Computed values

rhombohedral Cs4HgP2 (space group R-3m), neutral antisite phosphorus on the mercury sublattice, 28-atom simulation cell by DD-RSH-CAM → calculated largest spacing between adjacent energy levels near the Fermi level 1.383 eV, calculated HOMO-LUMO gap 1.383 eV, net magnetic moment of the simulation cell (spin only) 1 μB, maximum local spin moment 0.183 μB
(110)-oriented tetragonal NbRhAu surface (space group I4mm), 7.1 Å thick film by hybrid DFT (HSE06) (remark: doubtful: it includes the strain energy of another functional's geometry) → E_surf 1.67 J/m2
low-pressure Mg3BN3, manganese at the magnesium position (3-fold site), substitution level 1/24 by TASK → net magnetic moment of the simulation cell (spin only) 4.972 μB, maximum local spin moment 4.408 μB
rhombohedral NaIn2BiI6 (space group R3) by DFT (r2SCAN) → heat of formation -0.83 eV atom⁻¹
cubic Co2PtTe4 (space group Fd-3m), neutral vacancy on the platinum sublattice, 28-atom simulation cell by OFR2 → DOS near EF (about ±0.4 eV) 0.470 states/eV per atom
(101)-oriented tetragonal MnAl surface (space group P4/mmm), 8.5 Å thick film by hybrid DFT (HSE06) (remark: doubtful) → WF 4.68 eV
(100)-oriented orthorhombic HCdOF surface (space group Pmn21), 12.1 Å thick film by hybrid DFT (HSE06) → electron affinity 3.53 eV
(10-10)-oriented rhombohedral SrAu6Ge surface (space group R-3m), 9.9 Å thick film by DFT (PBEsol) → E_surf 0.61 J/m2